First-principles data

Task: estimate the r2SCAN+rVV10 result for initially bare Pd(111), after adsorbing 15.3 Cl per nm² (0.79 nm² cell) (remark: a rebuilt layer, which a real surface needn't reach; its electronic state is in doubt; r2SCAN+rVV10's magnetism here may be an artefact).
Answer: no. of broken back bonds (whole cell) 29

Q: What does LAK on r2SCAN geometries give for an O atom (bonded to 2 In and 1 Zn; to 2 In and 2 Zn without the defect; 2.58 Å from the defect) at an O vacancy with one H 2.1 Å away (charge -1; as H on metal; the missing O was bonded to 3 In; the metals nearest to the vacant site are In at 1.7 Å, In at 1.8 Å, In at 2.2 Å, In at 3.6 Å and In at 3.9 Å) in amorphous indium-zinc oxide (5:1 In:Zn) (remark: such values missed their lab check; a learned potential made the glass; the structure isn't a minimum in HSE06; metals trap two of the electrons, and in HSE06 such forms are almost never as stable as charge +1)?
A: The C_Q(¹⁷O) is 4.87 MHz.

Task: estimate the binary-encounter-Bethe (BEB) theory on G0W0 levels//ωB97X-D3(BJ) result for gaseous Si(iPr)4 (name: tetraisopropylsilane) (remark: not checked against measurements).
Answer: Maxwell-averaged electron ionisation rate coefficient ⟨σv⟩ at T_e = 2 eV 8.7e-16 m³/s, Maxwell-averaged electron ionisation rate coefficient ⟨σv⟩ at T_e = 3 eV 7.6e-15 m³/s, Maxwell-averaged electron ionisation rate coefficient ⟨σv⟩ at T_e = 5 eV 5.2e-14 m³/s and Maxwell-averaged electron ionisation rate coefficient ⟨σv⟩ at T_e = 10 eV 2.8e-13 m³/s

Q: What does r2SCAN+rVV10 give for the short-circuited CoSi2/o-Hf0.5Zr0.5O2/CoSi2 heterostructure (polar Pca2_1 phase, Si-terminated electrodes, all layers (001)-oriented) (8 cation planes thick, ordered alloy, fluorite-type CoSi2 strained to fit the film, abrupt single-domain model, polarization counted from cubic fluorite, with 1/2 N added for each outermost cation at its top interface, at the bottom electrode) (remark: this method missed its lab check; the electrode is strained by up to 5.1%; includes any change in the interface's bonding)?
A: The ferroelectric modulation of the electron barrier height (polarisation away from minus towards the electrode) is -0.07 eV and the effective screening length is -0.006 Å.

Task: estimate the r2SCAN meta-GGA result for an O atom (bonded to 1 In and 2 Ga; 3.94 Å from the defect) at an O vacancy with one H 6.0 Å away (charge -1; as H on metal; the missing O was bonded to 1 In and 2 Ga; the metals nearest to the vacant site are In at 2.0 Å, Zn at 2.3 Å, Ga at 2.5 Å, Ga at 3.0 Å and In at 3.1 Å) in In-Ga-Zn oxide (amorphous, 2:3:1 metal atomic ratio) (remark: such values missed their lab check; a learned potential made the glass; it may ionize in a larger cell; metals trap two of the electrons, and in HSE06 such forms are almost never as stable as charge +1).
Answer: C_Q(¹⁷O) 5.53 MHz and electric-field-gradient (EFG) asymmetry η 0.73

Q: What does LAK on r2SCAN geometries give for an O atom (bonded to 1 In and 2 Ga; 3.36 Å from the defect) at an O vacancy holding two H (charge +2; as one H on metal and a hydroxyl; the missing O was bonded to 3 In and 1 Zn; nearest metals In at 2.1 Å, In at 2.1 Å, Zn at 2.5 Å, In at 2.6 Å and Zn at 3.2 Å) in amorphous In-Ga-Zn oxide (In:Ga:Zn = 2:1:3) (remark: such values missed their lab check; a learned potential made the glass)?
A: The C_Q(¹⁷O) is 4.36 MHz.

Task: estimate the ωB97X-D3(BJ) result for the gas-phase oxidative addition CoH(PF3)3 + CH4 → CoH2(CH3)(PF3)3 (remark: the path may end in a higher isomer of the product).
Answer: d(C–H) of the broken bond in the product 3.53 Å, C–H Mayer bond order in the product (broken bond) 0.06, Co-C distance in the product (new bond) 2.04 Å, Co-C Mayer BO (bond formed, product) 0.76, Co-H distance in the product (new bond) 1.49 Å and Co-H Mayer BO (bond formed, product) 0.70

Q: What does r2SCAN meta-GGA give for Cu_In at the In core of the 90° Shockley partial dislocation in InP in F-43m (Burgers vector 1/6⟨112⟩, line along ⟨110⟩, glide plane (111), core structure: glide set, with the double-period reconstruction, one defect per 16.7 Å of line)?
A: The d_NN(Cu) at the dislocation core, q = 0 is 2.22 Å, the Löwdin charge on Cu at the dislocation core in charge state 0 is 0.70 e, the distance from the dislocation core center to the most stable site, q = 0 is 3.6 Å and the ΔV/V (Voronoi) of its most favorable site in the clean core (q = 0) is 8.8 %.

Task: estimate the r2SCAN+rVV10 result for one N2 molecule on suspended graphene containing a double vacancy whose 4 edge atoms are replaced by N (at the vdW adsorption minimum).
Answer: centre-of-mass height above the mid-plane of the sheet 2.74 Å, lateral distance of the center of mass from the defect center 0.23 Å, tilt angle of the molecular axis from the sheet normal 86 deg, Bader charge of the molecule -0.01 e, nearest guest–sheet N–N distance 3.12 Å and closest N(molecule)···C(sheet) contact 3.34 Å

Q: What does HSE06 hybrid DFT give for Cr on Ti's site in anatase TiO2 in I41/amd (charge -1, spin 3/2, about D2d symmetry)?
A: The total spin-up minus spin-down population of the Cr atoms is 2.80 electrons, the total spin-up minus spin-down population of the O atoms is 0.12 electrons and the total spin-up minus spin-down population of the Ti atoms is 0.08 electrons.

Q: What does r2SCAN+rVV10 give for one adsorbed cobalt atom at a step with a triangular microfacet (B type) on the (111) surface of iridium?
A: The total-energy difference, adatom at the base of the step minus adatom on the terrace is -0.817 eV.

Q: What does r2SCAN+rVV10 give for a wurtzite-phase Al0.67Sc0.33N (0001) layer between two grounded Ti-terminated TiN (111) contacts (8 cation planes thick, ordered alloy with zigzag chains of the rarer cation, rock-salt TiN strained to fit the film, abrupt single-domain model, with Nb in place of the metal of the electrode's first plane at its top interface, polarized toward the top interface, at the interface that the polarization points toward) (remark: not checked against measurements; the electrode is strained by up to 5.6%)?
A: The areal density of Sc(film)–Nb(electrode) contacts is 25.3 per nm², the shortest Sc(film)–Nb(electrode) distance is 2.86 Å, the mean contact distance between the film's scandium and the electrode's niobium atoms is 3.73 Å, the areal density of Al(film)–Nb(electrode) contacts is 21.7 per nm², the shortest Al(film)–Nb(electrode) distance is 3.06 Å and the mean contact distance between the film's aluminum and the electrode's niobium atoms is 3.10 Å.